| Formula | Space group | System | Functional | Remark | Result | experiment |
|---|---|---|---|---|---|---|
| Mo3WS5Se3 | P3m1, no. 156 | ε_biax = +1.6% in the (0001) plane | GFN1-xTB (tight binding) | doubtful: it relaxed to a cell whose proportions differ from the given one's by over 8% | strain energy 5.176 meV/atom; mean in-plane stress σ∥ (positive = tensile) 2.797 GPa | - |
| MnCu2 | Pnma, no. 62 | +4.5% axial strain along [100] at fixed cross-section | SevenNet-0 (machine-learned potential) | doubtful: it relaxed to a cell whose proportions differ from the given one's by over 8% | strain energy 10.40 meV/atom; uniaxial stress σ (positive in tension) 5.285 GPa | - |
| Hf3TiCN3 | P4mm | -1% biaxial strain in the (110) plane | r2SCAN | - | strain perpendicular to the (110) plane 0.431 % | - |
| RuNiGe2 | P21, no. 4 | - | PBEsol | - | ΔEf -0.33 eV per atom | - |
| PBr3 (phosphorus tribromide) | P63, no. 173 | ε_biax = +1% in the (0001) plane | PBE0 | - | calculated band gap 4.79 eV | - |
| Co2AlCu | P-6m2, no. 187 | fixed Co2NiCu cell | LDA | - | net magnetization 0.18 μ_B/atom | - |
| AlHf2NbO8 | I-4, no. 82 | - | HSE06@PBE | - | calculated lowest direct band-gap energy E_dir 5.274 eV | - |
| B1 cesium chloride | - | - | HSE06@PBE | - | calculated band gap 6.29 eV | CsCl (CsCl type, Pm-3m): band gap = 8.3 eV (mostly low-temperature values) |
| L12 FeNi3 | Pm-3m, no. 221 | - | PBE | - | N(E) within ~0.2 eV of EF 0.766 states/eV per atom; avg. Fermi velocity vF 3.165 10⁵ m/s; spin polarisation in the vicinity of the Fermi level -60.83 %; highest spin moment of any atom 2.899 μB | ordered moment = 3.1 μB (single crystal, for Fe, 300 K, atomically ordered, neutron scattering) |
| TiSnSe4 | - | freestanding sheet, isotropic in-plane strain of +1.5% | PBEsol | - | average nearest-neighbor distance 2.592 Å; vertical height h between the lowest and highest atoms 3.094 Å; shortest Se–neighbor distance in the first coordination shell 2.571 Å; first-shell Se bond distance (max.) 2.758 Å | - |
| MgCuF3 | P2/m, no. 10 | - | PET-MAD-S 1.6 (machine-learned potential) | - | lowest ω_opt(Γ) (< 0 if imaginary) 75.12 cm^-1 | - |
| CdAl2Bi2 | Cmmm, no. 65 | - | r2SCAN+D3(BJ)-ATM | - | N(E) within ~0.2 eV of EF 0.471 states/eV per atom | - |
| NdRuO3 | Pm-3m | - | MACE-MPA-0 (machine-learned potential) | - | cell volume per atom 12.5 A^3/atom | - |
| CsRbZrCl6 | F-43m, no. 216 | +1.6% axial strain along [110] at fixed cross-section | PET-OMAD-S (machine-learned potential) | - | strain energy 0.463 meV/atom; uniaxial stress σ (positive in tension) 0.287 GPa | - |
| Cu2O (cuprous oxide) | Pn-3m, no. 224 | biaxially strained by +2.4% in the (001) plane, cell otherwise fixed | PBEsol | - | average nearest-neighbor distance 1.859 Å; shortest Cu–neighbor distance in the first coordination shell 1.859 Å; first-shell Cu bond distance (max.) 1.859 Å | - |
| W2MoO9 | P-3m1, no. 164 | - | PET-MAD-S 1.6 (machine-learned potential) | - | cell volume per atom 13.7 A^3/atom | - |